Computed values

Within PBEsol, AgAu₂ (I4/mmm, #139) is found to have an atomic volume of 17 Å³ per atom.
C₂TaV₂ (C2/c, #15) was studied in OFR2, where its atomic volume equals 11 Å³ per atom.
Within HSE06, Cl₂LiO₄Sb₃ (Amm2, #38) ((100) in-plane biaxial strain of +1%) is found to have an atomic volume of 17 Å³ per atom.
PdTa₂ (P4/nmm, #129) was studied in HSE06, where its atomic volume equals 17 Å³ per atom.